Tb10Mn13C18 (I-43m) by r²SCAN -> mean Bader charge (Tb) 1.76 e, mean Bader charge (Mn) 0.59 e, mean Bader charge (C) -1.41 e
La3ThPa2N6 (C2/m) by r²SCAN -> states at Fermi level with spin-orbit coupling 0.36 per eV per atom